Formula & Space group & System & Method & Remark & Ti-Ge bond length (4 nearest Ge atoms) [Å] \\
\hline
diamond-cubic Ge & Fd-3m & substitutional Ti atom (Ti_Ge), neutral & DFT-PBEsol & from a small supercell, whose images affect the defect strongly & 2.51 \\